[CHGNet 0.3.0 (machine-learned potential)] ordered Sn0.75Si0.25O2 (P2/m), at p = 20 GPa: mean atomic volume = 10.3 A^3/atom
[PBE] YSiGeNbSe8 (I-4m2): density of states within about 0.4 eV of the Fermi energy = 0.231 states/eV per atom
[LDA] CoMnNi (P3m1), with the lattice vectors of CoPtNi: density of states within about 0.2 eV of the Fermi energy = 2.204 states/eV per atom, average vF = 1.628 10⁵ m/s, spin polarisation near the Fermi level = -10.62 %, maximum site-projected spin moment = 1.745 Bohr magnetons
[PBE] LaO6RbSn2 (P4/mmm): lowest q = 0 optical phonon frequency ν_opt (minus sign if imaginary) = -36.84 1/cm
[PET-OMAD-S (machine-learned potential)] Ti3VSi4 (Pm) (remark: without LO-TO splitting): highest optical phonon frequency at Γ = 470 1/cm
[MACE-MPA-0 (machine-learned potential)] ordered Ge0.25Si0.75O2 (P321): formation energy = -2.67 eV atom⁻¹
[PET-OMat-S (machine-learned potential)] Mg2CdZn5S8 (R3m) (remark: without LO-TO splitting): highest optical phonon frequency at Γ = 383 1/cm
[PBE+D4] Ga4Al3N4As3 (Cm): density of states within about 0.4 eV of the Fermi energy = 0.060 states/eV per atom